CoH(PF3)3 adspecies on the Si termination of CoSi2(111) / rev-vdW-DF2 / nearest surface Si distance from adsorbate Co: 2.58 Å / shortest Co(adsorbate)–Co(surface) bond length: 2.64 Å / nearest surface Co distance from adsorbate H: 1.70 Å / Co–P bond length in the adsorbate: 2.10 Å / longest fluorine-phosphorus bond length in the adsorbate: 1.59 Å / Co–H bond length in the adsorbate: 1.65 Å
Co(acac) adsorbed on Co/Si-terminated CoSi(100), acac: acetylacetonate / rev-vdW-DF2 / nearest surface Si distance from adsorbate Co: 2.18 Å / shortest Co(adsorbate)–Co(surface) bond length: 2.48 Å / nearest surface Co distance from adsorbate C: 2.11 Å / nearest surface Si distance from adsorbate O: 1.71 Å / largest C-C bond length inside the adsorbate: 1.51 Å / Co–O bond length in the adsorbate: 1.85 Å